First-principles data

| Crystal | Case | Method | Minimum O–Zr bond length [Å] | Longest O–Zr bond length [Å] | r(O_surf–Hf_ads) [Å] |
|---|---|---|---|---|---|
| bare, unpassivated (-111) surface of the monoclinic polymorph of ZrO<sub>2</sub> | surface O atom (bonded to 3 Zr, and to Hf of the adsorbate; 0.3 Å below the adsorbate-free surface's top heavy atom) beside intact adsorbed HfI4, adsorbed at a surface density of 0.75 × 10¹⁴ per cm² | r2SCAN+rVV10 | 2.12 | 2.76 | 2.10 |